Simulation summary

## BiSc₂SbTe₆ (Cm, #8), neutral scandium interstitial, cell size N_atoms = 30
r2SCAN+D3(BJ)-ATM results
remark: doubtful: the moment doesn't fit the electron count, so bands are partly filled on this k-mesh
total magnetization of the cell: 2.553 Bohr magnetons
maximum local spin moment: 0.312 Bohr magnetons

## lead scandium tantalate (Pmm2, #25), chlorine incorporated on the oxygen sublattice (site 3 of 5), 16.7% Cl substitution
DFT-PBEsol results
remark: doubtful: the moment doesn't fit the electron count, so bands are partly filled on this k-mesh
total magnetization of the cell: 0.613 Bohr magnetons
maximum local spin moment: 0.053 Bohr magnetons

## Ga₇P₂As₃Sb₂ (P1, #1), neutral missing arsenic atom (site 3 of 3), cell size N_atoms = 28
DFT (LDA) results
remark: doubtful
total magnetization of the cell: 0.250 Bohr magnetons
maximum local spin moment: 0.053 Bohr magnetons

## La₃NTe₃ (C2/m, #12), phosphorus incorporated on the tellurium sublattice (next to 5 La and 1 Te), 8.33% P substitution
DFT-r2SCAN results
total magnetization of the cell: 1 Bohr magnetons
maximum local spin moment: 0.376 Bohr magnetons

## Hg₂K₂SO₃Cl₄ (P2₁/m, #11), neutral antisite sulfur on the mercury sublattice (next to 2 Cl), cell size N_atoms = 24
rev-vdW-DF2 results
remark: doubtful: the moment doesn't fit the electron count, so bands are partly filled on this k-mesh
total magnetization of the cell: 1.5 Bohr magnetons
maximum local spin moment: 0.612 Bohr magnetons

## Cs6AlSb3 (P21/m), Sn substituting for Sb (8-fold site), 1 in 12
SCAN0 results
total magnetization of the cell: 1 Bohr magnetons
maximum local spin moment: 0.291 Bohr magnetons

## VLiN₂ (I4̄2d, #122), tin incorporated on the vanadium sublattice, 1 out of 10
DFT (LDA) results
remark: doubtful: the moment doesn't fit the electron count, so bands are partly filled on this k-mesh
total magnetization of the cell: 0.864 Bohr magnetons
maximum local spin moment: 0.025 Bohr magnetons

## V₂Sr₃AsO₇ (Cm, #8), middle pair
r2SCAN+D3(BJ)-ATM results
total magnetization of the cell: 2 Bohr magnetons
maximum local spin moment: 0.519 Bohr magnetons

## HBiSe₂O₆ (Cmc2₁, #36), magnesium incorporated on the bismuth sublattice, 1 out of 4
rVV10 results
total magnetization of the cell: 0.995 Bohr magnetons
maximum local spin moment: 0.168 Bohr magnetons

## Mg3BN3 (P4/mmm), Si substituting for N (6-fold site), 1 in 24
DFT (LDA) results
remark: doubtful
total magnetization of the cell: 0.081 Bohr magnetons
maximum local spin moment: 0.027 Bohr magnetons

## NbCs₂SBr₅ (I4mm, #107), neutral antisite bromine on the sulfur sublattice, cell size N_atoms = 36
DFT-r2SCAN results
total magnetization of the cell: 1 Bohr magnetons
maximum local spin moment: 0.747 Bohr magnetons

## fergusonite lutetium niobate, iron incorporated on the niobium sublattice, 1 out of 4
DFT-r2SCAN results
total magnetization of the cell: 3 Bohr magnetons
maximum local spin moment: 2.373 Bohr magnetons